With r2SCAN with spin–orbit coupling + Boltzmann transport, we obtain for Pt<sub>2</sub>Al<sub>3</sub> (space group P-3m1) (remark: the same calculation in r2SCAN missed its lab check) a phonon-limited electrical resistivity along a at 295 K of 5.53 μΩ-cm, a c-axis phonon-limited resistivity at 295 K of 11.3 μΩ-cm and a direction-averaged phonon-limited resistivity at 295 K of 6.67 μΩ-cm. With PBEsol + Boltzmann transport with electron-phonon scattering, we obtain for LiMgPdSn (space group F-43m) (remark: the same calculation in r2SCAN missed its lab check) a phonon-limited electrical resistivity at 295 K of 7.96 μΩ-cm and a carrier mean free path of the electrons at 295 K, as the ρλ product over the electron-phonon resistivity of 14.9 nm. Calculations on hexagonal rhodium monoboride with RPBE + Boltzmann transport with electron-phonon scattering (remark: the same calculation in r2SCAN missed its lab check) yield a phonon-limited electrical resistivity along a at 295 K of 9.54 μΩ-cm, a c-axis phonon-limited resistivity at 295 K of 6.38 μΩ-cm, a phonon-limited ρ (295 K, from direction-averaged σ) of 8.18 μΩ-cm and a carrier mean free path of the electrons at 295 K, as the ρλ product over the electron-phonon resistivity of 22.9 nm. Calculations on BaPdAs (space group P-6m2) with PBEsol + Boltzmann transport with electron-phonon scattering (remark: the same calculation in r2SCAN missed its lab check; without dispersion, so weakly bound layers or chains may lie too far apart) yield a phonon-limited electrical resistivity along a at 295 K of 23.9 μΩ-cm, a c-axis phonon-limited resistivity at 295 K of 357 μΩ-cm, a phonon-limited ρ (295 K, from direction-averaged σ) of 34.6 μΩ-cm and a carrier mean free path of the electrons at 295 K, as the ρλ product over the electron-phonon resistivity of 4.19 nm. With PBEsol + Boltzmann transport with electron-phonon scattering, we obtain for MgZr<sub>2</sub> (space group R-3m) (remark: the same calculation in r2SCAN missed its lab check) a phonon-limited electrical resistivity along a at 295 K of 42.2 μΩ-cm, a c-axis phonon-limited resistivity at 295 K of 70.4 μΩ-cm, a phonon-limited ρ (295 K, from direction-averaged σ) of 48.7 μΩ-cm and a carrier mean free path of the electrons at 295 K, as the ρλ product over the electron-phonon resistivity of 3.66 nm. With r2SCAN + Boltzmann transport with electron-phonon scattering, we obtain for Hf2Ge (space group I4/mcm) (remark: this method missed its lab check) a phonon-limited electrical resistivity along a at 295 K of 35.5 μΩ-cm, a c-axis phonon-limited resistivity at 295 K of 13.8 μΩ-cm, a phonon-limited ρ (295 K, from direction-averaged σ) of 23.3 μΩ-cm and a carrier mean free path of the electrons at 295 K, as the ρλ product over the electron-phonon resistivity of 8.30 nm. With r2SCAN with spin–orbit coupling + Boltzmann transport, we obtain for zirconium disilicide (space group Cmcm) (remark: the same calculation in r2SCAN missed its lab check) a phonon-limited electrical resistivity along a at 295 K of 14.5 μΩ-cm, a b-axis phonon-limited resistivity at 295 K of 33.8 μΩ-cm, a c-axis phonon-limited resistivity at 295 K of 12.1 μΩ-cm and a direction-averaged phonon-limited resistivity at 295 K of 16.6 μΩ-cm. Calculations on Nb2AlC MAX phase (space group P63/mmc) with r2SCAN + Boltzmann transport with electron-phonon scattering (remark: this method missed its lab check) yield a phonon-limited electrical resistivity along a at 295 K of 11.9 μΩ-cm, a c-axis phonon-limited resistivity at 295 K of 58.6 μΩ-cm, a phonon-limited ρ (295 K, from direction-averaged σ) of 16.2 μΩ-cm and a carrier mean free path of the electrons at 295 K, as the ρλ product over the electron-phonon resistivity of 7.96 nm. With PBEsol + Boltzmann transport with electron-phonon scattering, we obtain for SrBi<sub>3</sub> (space group Pm-3m) (remark: the same calculation in r2SCAN missed its lab check; without dispersion, so weakly bound layers or chains may lie too far apart) a phonon-limited electrical resistivity at 295 K of 21.4 μΩ-cm and a carrier mean free path of the electrons at 295 K, as the ρλ product over the electron-phonon resistivity of 5.92 nm. Calculations on potarite (PdHg) (space group P4/mmm) with r2SCAN + Boltzmann transport with electron-phonon scattering (remark: this method missed its lab check) yield a phonon-limited electrical resistivity along a at 295 K of 5.45 μΩ-cm, a c-axis phonon-limited resistivity at 295 K of 2.91 μΩ-cm, a phonon-limited ρ (295 K, from direction-averaged σ) of 4.22 μΩ-cm and a carrier mean free path of the electrons at 295 K, as the ρλ product over the electron-phonon resistivity of 29.1 nm. With RPBE + Boltzmann transport with electron-phonon scattering, we obtain for Na (space group P63/mmc) a phonon-limited electrical resistivity along a at 295 K of 4.16 μΩ-cm, a c-axis phonon-limited resistivity at 295 K of 4.19 μΩ-cm, a phonon-limited ρ (295 K, from direction-averaged σ) of 4.17 μΩ-cm and a carrier mean free path of the electrons at 295 K, as the ρλ product over the electron-phonon resistivity of 35.4 nm. Calculations on L11 PtCu (space group R-3m) with r2SCAN with spin–orbit coupling + Boltzmann transport (remark: the same calculation in r2SCAN missed its lab check) yield a phonon-limited electrical resistivity along a at 295 K of 3.52 μΩ-cm, a c-axis phonon-limited resistivity at 295 K of 6.34 μΩ-cm and a direction-averaged phonon-limited resistivity at 295 K of 4.14 μΩ-cm. With r2SCAN with spin–orbit coupling + Boltzmann transport, we obtain for SrCu<sub>2</sub>Si<sub>2</sub> (space group I4/mmm) (remark: the same calculation in r2SCAN missed its lab check) a phonon-limited electrical resistivity along a at 295 K of 11.6 μΩ-cm, a c-axis phonon-limited resistivity at 295 K of 7.68 μΩ-cm and a direction-averaged phonon-limited resistivity at 295 K of 9.93 μΩ-cm. With PBEsol + Boltzmann transport with electron-phonon scattering, we obtain for Heusler Ni<sub>2</sub>ScAl (remark: the same calculation in r2SCAN missed its lab check) a phonon-limited electrical resistivity at 295 K of 12.9 μΩ-cm and a carrier mean free path of the electrons at 295 K, as the ρλ product over the electron-phonon resistivity of 6.87 nm. With RPBE + Boltzmann transport with electron-phonon scattering, we obtain for LiAu3 (space group Pm-3m) (remark: the same calculation in r2SCAN missed its lab check; may not be converged) a phonon-limited electrical resistivity at 295 K of 8.57 μΩ-cm and a carrier mean free path of the electrons at 295 K, as the ρλ product over the electron-phonon resistivity of 13.9 nm. With r2SCAN + Boltzmann transport with electron-phonon scattering, we obtain for Li<sub>3</sub>Pb (space group Fm-3m) (remark: this method missed its lab check) a phonon-limited electrical resistivity at 295 K of 15.4 μΩ-cm and a carrier mean free path of the electrons at 295 K, as the ρλ product over the electron-phonon resistivity of 8.31 nm. Calculations on B2 PdIn with RPBE + Boltzmann transport with electron-phonon scattering (remark: the same calculation in r2SCAN missed its lab check) yield a phonon-limited electrical resistivity at 295 K of 18.9 μΩ-cm and a carrier mean free path of the electrons at 295 K, as the ρλ product over the electron-phonon resistivity of 4.82 nm. Calculations on fluorite-type platinum dialuminide with PBEsol + Boltzmann transport with electron-phonon scattering (remark: the same calculation in r2SCAN missed its lab check) yield a phonon-limited electrical resistivity at 295 K of 6.59 μΩ-cm and a carrier mean free path of the electrons at 295 K, as the ρλ product over the electron-phonon resistivity of 12.4 nm. Calculations on Rh (space group Fm-3m) with PBEsol + Boltzmann transport with electron-phonon scattering yield a phonon-limited electrical resistivity at 295 K of 4.10 μΩ-cm and a carrier mean free path of the electrons at 295 K, as the ρλ product over the electron-phonon resistivity of 7.84 nm. Calculations on LiPtGa<sub>2</sub> (space group Fm-3m) with r2SCAN + Boltzmann transport (remark: this method missed its lab check) yield a phonon-limited electrical resistivity at 295 K of 10.6 μΩ-cm, a phonon-limited electrical resistivity at 373 K of 13.6 μΩ-cm and a phonon-limited electrical resistivity at 673 K of 25.0 μΩ-cm. With r2SCAN + Boltzmann transport, we obtain for α-magnesium metal a phonon-limited electrical resistivity along a at 295 K of 4.29 μΩ-cm, a c-axis phonon-limited resistivity at 295 K of 3.62 μΩ-cm and a direction-averaged phonon-limited resistivity at 295 K of 4.04 μΩ-cm. With PBEsol + Boltzmann transport with electron-phonon scattering, we obtain for CsCl-type LaTl (space group Pm-3m) (remark: the same calculation in r2SCAN missed its lab check) a phonon-limited electrical resistivity at 295 K of 66.3 μΩ-cm and a carrier mean free path of the electrons at 295 K, as the ρλ product over the electron-phonon resistivity of 3.27 nm. Calculations on tetragonal WSi2 (space group I4/mmm) with PBEsol + Boltzmann transport (remark: the same calculation in r2SCAN missed its lab check) yield a phonon-limited electrical resistivity along a at 295 K of 12.9 μΩ-cm, a c-axis phonon-limited resistivity at 295 K of 8.61 μΩ-cm and a direction-averaged phonon-limited resistivity at 295 K of 11.0 μΩ-cm. With PBEsol + Boltzmann transport with electron-phonon scattering, we obtain for BaPtSb (space group P-6m2) (remark: the same calculation in r2SCAN missed its lab check; without dispersion, so weakly bound layers or chains may lie too far apart) a phonon-limited electrical resistivity along a at 295 K of 38.3 μΩ-cm, a c-axis phonon-limited resistivity at 295 K of 387 μΩ-cm, a phonon-limited ρ (295 K, from direction-averaged σ) of 54.7 μΩ-cm and a carrier mean free path of the electrons at 295 K, as the ρλ product over the electron-phonon resistivity of 2.69 nm. With r2SCAN + Boltzmann transport with electron-phonon scattering, we obtain for MnP-type WP (space group Pnma) (axes b < a < c) (remark: this method missed its lab check) a phonon-limited electrical resistivity along a at 295 K of 28.9 μΩ-cm, a b-axis phonon-limited resistivity at 295 K of 35.6 μΩ-cm, a c-axis phonon-limited resistivity at 295 K of 66.5 μΩ-cm, a phonon-limited ρ (295 K, from direction-averaged σ) of 38.6 μΩ-cm and a carrier mean free path of the electrons at 295 K, as the ρλ product over the electron-phonon resistivity of 4.40 nm. Calculations on L12 TiIr<sub>3</sub> with PBEsol + Boltzmann transport (remark: the same calculation in r2SCAN missed its lab check) yield a phonon-limited electrical resistivity at 295 K of 11.3 μΩ-cm, a phonon-limited electrical resistivity at 373 K of 14.4 μΩ-cm and a phonon-limited electrical resistivity at 673 K of 26.2 μΩ-cm. Calculations on cubic YSn<sub>3</sub> with r2SCAN with spin–orbit coupling + Boltzmann transport (remark: the same calculation in r2SCAN missed its lab check; the phonons aren't converged; the mean free path is too short for Boltzmann transport to be reliable) yield a phonon-limited electrical resistivity at 295 K of 33.7 μΩ-cm, a phonon-limited electrical resistivity at 373 K of 41.9 μΩ-cm and a phonon-limited electrical resistivity at 673 K of 71.5 μΩ-cm. With RPBE + Boltzmann transport with electron-phonon scattering, we obtain for B2 YMg (space group Pm-3m) (remark: the same calculation in r2SCAN missed its lab check) a phonon-limited electrical resistivity at 295 K of 35.2 μΩ-cm and a carrier mean free path of the electrons at 295 K, as the ρλ product over the electron-phonon resistivity of 3.40 nm. Calculations on Heusler LiIrGa<sub>2</sub> with RPBE + Boltzmann transport (remark: the same calculation in r2SCAN missed its lab check) yield a phonon-limited electrical resistivity at 295 K of 20.0 μΩ-cm, a phonon-limited electrical resistivity at 373 K of 25.5 μΩ-cm and a phonon-limited electrical resistivity at 673 K of 46.3 μΩ-cm. Calculations on beta1-PdZn with PBEsol + Boltzmann transport (remark: the same calculation in r2SCAN missed its lab check) yield a phonon-limited electrical resistivity along a at 295 K of 4.66 μΩ-cm, a c-axis phonon-limited resistivity at 295 K of 2.46 μΩ-cm and a direction-averaged phonon-limited resistivity at 295 K of 3.59 μΩ-cm. With RPBE + Boltzmann transport with electron-phonon scattering, we obtain for rock-salt scandium monobismuthide (space group Fm-3m) (remark: the same calculation in r2SCAN missed its lab check; without dispersion, so weakly bound layers or chains may lie too far apart) a phonon-limited electrical resistivity at 295 K of 21.9 μΩ-cm and a carrier mean free path of the electrons at 295 K, as the ρλ product over the electron-phonon resistivity of 21.5 nm. With PBEsol + Boltzmann transport with electron-phonon scattering, we obtain for B2 ScCd (space group Pm-3m) (remark: the same calculation in r2SCAN missed its lab check) a phonon-limited electrical resistivity at 295 K of 21.2 μΩ-cm and a carrier mean free path of the electrons at 295 K, as the ρλ product over the electron-phonon resistivity of 5.32 nm.